According to r2SCAN, Pt₂Ge₃ (R3̄c) has a minimum Pt–Ge interatomic distance of 2.46 angstrom.
At the r2SCAN level, Sr₅Cd₄In (P4/mmm) shows a V/N of 33 Å³/atom.
At the r2SCAN level, HoNiSn₂ (Pnma) shows a minimum Ni–Sn interatomic distance of 2.48 angstrom, a minimum Ho–Ni interatomic distance of 3.07 angstrom and a minimum Ho–Sn interatomic distance of 3.10 angstrom.
At the r2SCAN level, Ca2ZnGe3 (P63/mmc) shows a minimum Zn–Ge interatomic distance of 2.41 angstrom, a minimum Ge–Ge interatomic distance of 2.60 angstrom and a minimum Ca–Ge interatomic distance of 3.05 angstrom.